Calculated properties

VGe2As (space group R3m); r2SCAN+rVV10 (remark: doubtful: it includes the strain energy of another functional's geometry); formation energy 0.1 eV per atom
CHfWZr (space group P-6m2); MACE-MPA-0 (machine-learned potential); formation energy -0.3 eV per atom
NaLaZrTiO6 (space group P2/m); r2SCAN; formation energy -3.4 eV per atom
Al2Co5Cu (space group P3m1); PBE (remark: doubtful: it includes the strain energy of another functional's geometry); formation energy -0.1 eV per atom
MnRh3B2C2 (space group P-6m2); LDA; formation energy 0.1 eV per atom
B2GaN2P (space group P3m1); MACE-MPA-0 (machine-learned potential); formation energy -0.3 eV per atom
LaRhSi3 (space group I4mm); optB88-vdW; formation energy -0.8 eV per atom
CdS3Se2Zn4 (space group R3m); PBEsol; formation energy -0.7 eV per atom
Hf3Si4Zr (space group Pmm2); PBEsol; formation energy -0.6 eV per atom
Al2B6Fe (space group C2/m); PBEsol; formation energy -0.1 eV per atom
Al2HfO6Sr (space group P4/mmm); PBE; formation energy -2.9 eV per atom
BiNbTe4 (space group Imma); r2SCAN; formation energy -0.3 eV per atom
Ag3Ni3Sn2 (space group P-4m2); r2SCAN; formation energy 0.1 eV per atom
Al5W (space group P6_322); PBEsol (remark: doubtful: it includes the strain energy of another functional's geometry); formation energy -0.2 eV per atom
Cd5S4Se (space group I-4m2); PBEsol; formation energy -0.6 eV per atom
C2SiZr (space group P3m1); PBE; formation energy -0.1 eV per atom